Computed values

[PET-OMat-S+D3(BJ) (machine-learned potential)] HfZrTiS6 in P3m1, No. 156, -1.5% [11-20] uniaxial strain: volume = 20.4 Å³ per atom
[DFT (PBEsol)] SrPb3Te4 in Cmmm, No. 65: volume = 34.3 Å³ per atom
[DFT-LDA] MgHg4STe4 in I-4m2, No. 119: volume = 31.6 Å³ per atom
[HSE06 hybrid DFT] CuAg2C3N3S3 in Cm, No. 8, (001)-plane biaxial strain: +1.2%: volume = 22.0 Å³ per atom